{"compound": "NbRhAl2", "system": "(110) film, about 8 Å thick (on the ordered crystal's own axes), with Co for the outermost Al", "method": "PBEsol", "avg. NN distance rNN [Å]": 2.432, "z_max − z_min of the atomic positions [Å]": 6.144, "substituent–host NN distance in the slab [Å]": 2.383}